addition channel of the gas-phase OsO₄ + Si₂H₆ reaction leading to OsO₂(SiH₃O)₂ by PBE0-D3(BJ)//ωB97X-D3(BJ) (remark: not checked against measurements) → enthalpy of reaction at 298 K -252.0 kJ mol⁻¹
I atom transfer from adsorbed SiHI to the Si-terminated C54-TiSi₂(111) surface, leaving SiH* by optB88-vdW//rev-vdW-DF2 (remark: not checked against measurements) → surface reaction energy ΔE, each adsorbate in its own cell -0.02 eV